{"formula": "Al₄GaAs₅", "sg": "Cm", "xc": "PET-OMat-S (machine-learned potential)", "lowest zone-center optical phonon frequency (negative if imaginary) [cm-1]": 74.37}
{"formula": "SnGeSeTe", "sg": "R3m", "xc": "DFT-PBE", "lowest zone-center optical phonon frequency (negative if imaginary) [cm-1]": 59.26}
{"formula": "PdCoGeSi", "sg": "P2₁", "xc": "MACE-MPA-0 (machine-learned potential)", "lowest zone-center optical phonon frequency (negative if imaginary) [cm-1]": 93.02}
{"formula": "AlGaPSb", "sg": "R3m", "xc": "PET-OMAD-S (machine-learned potential)", "lowest zone-center optical phonon frequency (negative if imaginary) [cm-1]": 68.24}